{"compound": "trigonal BaLa2Co", "space_group": "P-3m1, no. 164", "system": "(11-20) surface, film 8.1 angstroms in thickness", "method": "r2SCAN", "WF [eV]": 2.54}
{"compound": "LaIrSn3", "system": "(100)-oriented film, approximately 10 Å thick, indexed in the ordered unit cell, with Ge on the outermost Sn sites", "method": "HSE06", "WF [eV]": 4.00}
{"compound": "half-Heusler MgPdSb", "system": "(110) surface, film 15.5 angstroms in thickness", "method": "PBEsol", "WF [eV]": 4.44}
{"compound": "Ta3Ni4", "space_group": "I4/mmm", "system": "(100) surface, 4.7 Å film", "method": "r²SCAN+rVV10", "WF [eV]": 4.23}
{"compound": "hexagonal Zr2PdAl3", "space_group": "P63/mmc, no. 194", "system": "(10-10) surface, film 4.6 angstroms in thickness", "method": "PBEsol", "WF [eV]": 3.90}
{"compound": "orthorhombic GeSiC2", "space_group": "Ama2, no. 40", "system": "(100) surface, film 13.2 angstroms in thickness", "method": "r2SCAN", "WF [eV]": 4.78}
{"compound": "Sc4Au3Sn", "space_group": "R-3m", "system": "(10-10) surface, 6.9 Å film", "method": "HSE06", "WF [eV]": 3.48}
{"compound": "tetragonal La2Sb", "space_group": "I4/mmm, no. 139", "system": "(100) surface, film 9.1 angstroms in thickness", "method": "r2SCAN", "WF [eV]": 2.79}
{"compound": "MgAuSb", "space_group": "F-43m", "system": "(110) surface, 11.4 Å film", "method": "r2SCAN", "WF [eV]": 4.19}
{"compound": "W2SnTeS3Se2", "system": "atomically thin sheet", "method": "r2SCAN", "remark": "doubtful", "WF [eV]": 4.94}
{"compound": "tungsten monoboride", "system": "(100)-oriented film, approximately 10 Å thick, with Mo on the outermost W sites", "method": "SG4", "WF [eV]": 4.37}
{"compound": "tetragonal Mn2Ge", "space_group": "I4/mmm, no. 139", "system": "(001) surface, film 12.3 angstroms in thickness", "method": "r2SCAN", "remark": "doubtful", "WF [eV]": 4.32}
{"compound": "orthorhombic Pd3Se", "space_group": "Cmcm, no. 63", "system": "(100) surface, film 11.5 angstroms in thickness", "method": "HSE06", "WF [eV]": 4.29}
{"compound": "Sc2N", "space_group": "I41/amd", "system": "(001) surface, 11.8 Å film", "method": "PBEsol", "WF [eV]": 2.83}
{"compound": "orthorhombic Mn4GaAl", "space_group": "Cmmm, no. 65", "system": "(100) surface, film 3.9 angstroms in thickness", "method": "HSE06", "WF [eV]": 4.47}
{"compound": "tetragonal Ti5GeSb2", "space_group": "I4/mcm, no. 140", "system": "(101) surface, film 9.2 angstroms in thickness", "method": "LDA", "WF [eV]": 4.01}
{"compound": "Au2SnSb", "space_group": "R3m", "system": "(11-20) surface, 10.3 Å film", "method": "MS-B86bl", "WF [eV]": 4.28}
{"compound": "La2GaAl5", "space_group": "Amm2", "system": "(010) surface, 13.2 Å film", "method": "HSE06", "WF [eV]": 3.45}
{"compound": "hexagonal Laves phase MgIr2", "system": "(10-10) surface, film 4.5 angstroms in thickness", "method": "r2SCAN", "WF [eV]": 4.25}
{"compound": "tetragonal Ta2Pd3", "space_group": "I4/mmm, no. 139", "system": "(110) surface, film 4.0 angstroms in thickness", "method": "HSEsol", "WF [eV]": 4.30}
{"compound": "monoclinic FePt2Ni6", "space_group": "C2/m, no. 12", "system": "(100) surface, film 7.7 angstroms in thickness", "method": "r²SCAN+rVV10", "WF [eV]": 4.58}
{"compound": "monoclinic Zr2RhAu6", "space_group": "C2/m, no. 12", "system": "(001) surface, film 18.7 angstroms in thickness", "method": "vdW-DF2", "WF [eV]": 4.59}
{"compound": "C40 tantalum digermanide", "system": "(0001) surface, film 4.5 angstroms in thickness", "method": "r2SCAN", "WF [eV]": 4.31}
{"compound": "Sc5Co4Pd", "space_group": "P4/mmm", "system": "(110) surface, 6.5 Å film", "method": "HSE06", "WF [eV]": 3.82}
{"compound": "Ca6Pd5Ag", "space_group": "Cmmm", "system": "(010) surface, 14.9 Å film", "method": "PBEsol", "WF [eV]": 2.89}
{"compound": "orthorhombic MgZr3", "space_group": "Pmmn, no. 59", "system": "(100) surface, film 10.3 angstroms in thickness", "method": "HSE06", "WF [eV]": 4.09}
{"compound": "orthorhombic V4WRu", "space_group": "Cmmm, no. 65", "system": "(100) surface, film 8.4 angstroms in thickness", "method": "PBEsol", "WF [eV]": 4.76}
{"compound": "Ca5LaN4", "space_group": "C2/m", "system": "(010) surface, 7.2 Å film", "method": "PBEsol", "WF [eV]": 2.30}
{"compound": "tetragonal Ir8Pt", "space_group": "I4/mmm, no. 139", "system": "(101) surface, film 10.4 angstroms in thickness", "method": "PBEsol", "WF [eV]": 5.36}
{"compound": "monoclinic MgLa2Pt2Al3", "space_group": "Cm, no. 8", "system": "(010) surface, film 6.5 angstroms in thickness", "method": "PBEsol", "WF [eV]": 3.43}
{"compound": "cubic Ta3Ga2N", "space_group": "P4132, no. 213", "system": "(001) surface, film 7.0 angstroms in thickness", "method": "PBEsol", "WF [eV]": 4.07}
{"compound": "NbZnGa", "space_group": "P4/nmm", "system": "(100) surface, 9.2 Å film", "method": "optB86b-vdW", "WF [eV]": 4.52}